r²SCAN gives NiPd3Ga4 (R3) a bare intraband plasma frequency ħω_p of 4.18 eV, a smallest eigenvalue of the unscreened plasma frequency tensor of 4.11 eV, an energy of the lowest plasmon mode of 17.40 eV, a solar absorptance α_s (opaque) of 42 %, a luminous transmittance of a 10 nm thick film of 19 % and a width of the photon-energy range with hyperbolic dispersion of 0.00 eV. r2SCAN+U+rVV10 gives CoK2Br6 (#166) a bare intraband plasma frequency ħω_p of 1.64 eV, an energy of the lowest plasmon mode of 1.57 eV, a width of the transparency window above the plasmon of 0.00 eV, a solar absorptance α_s (opaque) of 73 %, a luminous transmittance of a 10 nm thick film of 90 % and a mean ε2 over 800–2500 nm (interband only, no Drude term) of 8.8. r²SCAN gives CePuAl4 (F-43m) a bare intraband plasma frequency ħω_p of 3.52 eV, an energy of the lowest plasmon mode of 14.02 eV, a plasmonic figure of merit −ε′/ε″ at 633 nm of 0.02, a solar absorptance α_s (opaque) of 39 %, a luminous transmittance of a 10 nm thick film of 21 % and a mean ε2 over 800–2500 nm (interband only, no Drude term) of 52. r²SCAN predicts that AgNi3Y2Ge4 (#115) has a bare intraband plasma frequency ħω_p of 4.92 eV, a smallest eigenvalue of the unscreened plasma frequency tensor of 4.14 eV, an energy of the lowest plasmon mode of 16.06 eV, a plasmonic figure of merit −ε′/ε″ at 633 nm of 0.17, a solar absorptance α_s (opaque) of 43 % and a luminous transmittance of a 10 nm thick film of 35 %. r²SCAN predicts that Ti4ScN5 (#71) has a bare intraband plasma frequency ħω_p of 6.07 eV, a smallest eigenvalue of the unscreened plasma frequency tensor of 5.01 eV, an energy of the lowest plasmon mode of 2.46 eV, a width of the transparency window above the plasmon of 0.00 eV, a plasmonic figure of merit −ε′/ε″ at 633 nm of 2.3 and a solar absorptance α_s (opaque) of 31 %. r²SCAN predicts that Zn9Ir2Ca (#141) has a bare intraband plasma frequency ħω_p of 3.71 eV, a smallest eigenvalue of the unscreened plasma frequency tensor of 3.58 eV, an energy of the lowest plasmon mode of 13.09 eV, a plasmonic figure of merit −ε′/ε″ at 633 nm of 0.47, a solar absorptance α_s (opaque) of 33 % and a luminous transmittance of a 10 nm thick film of 24 %. r²SCAN gives CuPt4Ni4 (#139) a bare intraband plasma frequency ħω_p of 5.35 eV, a smallest eigenvalue of the unscreened plasma frequency tensor of 5.08 eV, a plasmonic figure of merit −ε′/ε″ at 633 nm of 0.68, a solar absorptance α_s (opaque) of 28 %, a luminous transmittance of a 10 nm thick film of 21 % and a width of the photon-energy range with hyperbolic dispersion of 0.00 eV. r²SCAN gives ZnPd2Si2 (#12) a bare intraband plasma frequency ħω_p of 5.53 eV, a smallest eigenvalue of the unscreened plasma frequency tensor of 4.91 eV, an energy of the lowest plasmon mode of 16.91 eV, a solar absorptance α_s (opaque) of 44 %, a luminous transmittance of a 10 nm thick film of 23 % and a width of the photon-energy range with hyperbolic dispersion of 0.00 eV. r²SCAN predicts that Sn2Au (#58) has a bare intraband plasma frequency ħω_p of 5.82 eV, a smallest eigenvalue of the unscreened plasma frequency tensor of 4.30 eV, an energy of the lowest plasmon mode of 12.67 eV, a plasmonic figure of merit −ε′/ε″ at 633 nm of 0.34, a solar absorptance α_s (opaque) of 32 % and a luminous transmittance of a 10 nm thick film of 11 %. r²SCAN gives ZnIr3La2Sb4 (#115) a bare intraband plasma frequency ħω_p of 3.95 eV, a smallest eigenvalue of the unscreened plasma frequency tensor of 2.52 eV, an energy of the lowest plasmon mode of 15.31 eV, a solar absorptance α_s (opaque) of 49 %, a luminous transmittance of a 10 nm thick film of 33 % and a width of the photon-energy range with hyperbolic dispersion of 0.00 eV. r²SCAN gives Ir2RhMg6 (#164) a bare intraband plasma frequency ħω_p of 4.84 eV, a smallest eigenvalue of the unscreened plasma frequency tensor of 4.15 eV, an energy of the lowest plasmon mode of 14.45 eV, a plasmonic figure of merit −ε′/ε″ at 633 nm of 0.33, a solar absorptance α_s (opaque) of 39 % and a luminous transmittance of a 10 nm thick film of 29 %. r²SCAN gives Zn12Ni5Y2 (#166) a bare intraband plasma frequency ħω_p of 3.38 eV, a smallest eigenvalue of the unscreened plasma frequency tensor of 3.09 eV, an energy of the lowest plasmon mode of 13.58 eV, a plasmonic figure of merit −ε′/ε″ at 633 nm of 0.56, a solar absorptance α_s (opaque) of 34 % and a luminous transmittance of a 10 nm thick film of 32 %.